At the r²SCAN level, a Pt-for-Ga substitution in InGaZnO4 (IGZO) (P2/m) (-1 charge state, Ga and Zn arranged in ordered rows) (remark: such values missed their lab check, which had only other elements) shows an initial-state Zn 2p core-level shift (CLS) in binding energy vs. pristine bulk, mean over 2 atoms 2.9 Å from the defect centre of -0.41 eV, an initial-state Zn 2p core-level shift (CLS) in binding energy vs. pristine bulk, mean over 2 atoms 3.0 Å from the defect centre of -0.38 eV, an initial-state Ga 2p core-level shift ΔEB with respect to the perfect crystal for the atom at 3.2 Å from the defect centre of -0.50 eV, an initial-state Ga 2p core-level shift (CLS) in binding energy vs. pristine bulk, mean over 2 atoms 3.5 Å from the defect centre of -0.46 eV, an initial-state In 3d core-level shift (CLS) in binding energy vs. pristine bulk, mean over 2 atoms 3.6 Å from the defect centre of -0.28 eV and an initial-state Zn 2p core-level shift (CLS) in binding energy vs. pristine bulk, mean over 2 atoms 3.7 Å from the defect centre of -0.55 eV. At the r²SCAN level, Ag on Zn's site next to S on O's site in wurtzite ZnO (P63mc) (charge -1) (remark: such values missed their lab check, which had only other elements) shows an initial-state Zn 2p core-level shift (CLS) in binding energy vs. pristine bulk, mean over 3 atoms 2.9 Å from the defect centre of 0.07 eV, an initial-state Zn 2p core-level shift ΔEB with respect to the perfect crystal for the atom at 3.1 Å from the defect centre of -0.43 eV, an initial-state Zn 2p core-level shift (CLS) in binding energy vs. pristine bulk, mean over 3 atoms 3.3 Å from the defect centre of -0.49 eV, an initial-state Zn 2p core-level shift (CLS) in binding energy vs. pristine bulk, mean over 2 atoms 3.6 Å from the defect centre of -0.35 eV, an initial-state Zn 2p core-level shift ΔEB with respect to the perfect crystal for the atom at 3.8 Å from the defect centre of -0.41 eV and an initial-state Zn 2p core-level shift ΔEB with respect to the perfect crystal for the atom at 3.9 Å from the defect centre of -0.38 eV.